{"formula": "HfZrN", "sg": "#31", "xc": "r2SCAN+SOC", "density of states within about 0.4 eV of the Fermi level [states/eV per atom]": 0.415}
{"formula": "TiTaAl4", "sg": "P2/m", "case": "(100) surface, 6.0 Å film", "xc": "r2SCAN", "density of states within about 0.2 eV of the Fermi level [states/eV per atom]": 0.496}